Q: What does r2SCAN+rVV10 give for CdZn2TeSe2 [Cc]?
A: The Young's modulus is 59 GPa.